First-principles data

formula; space group; case; functional; atomic volume [A^3/atom]
tetragonal Ta₃Nb₄N₇; #139; (001)-plane biaxial strain: -3%; MACE-MPA-0 (machine-learned potential); 10.8